Ba3Y2F12 (P4/mbm) by r2SCAN → magnetic moment 0.00 μB/atom
Ti2CdN (P-3m1, #164) by r2SCAN → magnetic moment 0.00 μB/atom
Sr15LaCr15PaO64 (P-4, #81) by r2SCAN → volume 14.0 Å³/atom
brown phase BaNd2CuO5 (201) surface by r2SCAN → surface energy 1.23 J/m2
CsAsS2 (C2/m, #12) by r²SCAN+rVV10 → volume 35.5 Å³/atom
VCu (110) surface (P4/nmm, #129) by r2SCAN → work function 4.59 eV
Ac2AlTiO5N (I4mm, #107) by HSE06 → volume 12.1 Å³/atom
BaAc2O4 (R-3m, #166) by r2SCAN → density 8.05 g/cm³, energy above competing phases 8 meV/atom, cohesive energy 6.26 eV/atom
Tl2GeO3 (P63/mmc, #194) by HSEsol → formation energy -1.19 eV/atom
BeGa2O4 (R-3, #148) by r2SCAN → magnetic moment 0.00 μB/atom
Pt2ZrAl (10-16) surface (P63/mmc, #194) by r2SCAN → work function 3.87 eV
Zr2Fe3Ni (P1) by r2SCAN → mean energy of a set of vacancies 1.86 eV